First-principles data

Y2TaNbSn2 [P-4m2] by PBEsol+DMFT => largest lasting moment of a d shell in the paramagnet 0.081 μB, largest instantaneous moment of a d shell 1.730 μB, mass enhancement of the quasiparticles 1.022
orthorhombic YCo [Cmcm], uniaxially strained by -3% along [100] by PBEsol+DMFT => largest lasting moment of a d shell in the paramagnet 0.248 μB, largest instantaneous moment of a d shell 1.453 μB, mass enhancement of the quasiparticles 1.408
LiLuNiSn [F-43m] by PBEsol+DMFT => largest lasting moment of a d shell in the paramagnet 0.009 μB, largest instantaneous moment of a d shell 0.982 μB
trigonal RuCo3Ni4Ge4 [P3m1] by PBEsol+DMFT => largest lasting moment of a d shell in the paramagnet 0.334 μB, largest instantaneous moment of a d shell 1.441 μB, mass enhancement of the quasiparticles 1.552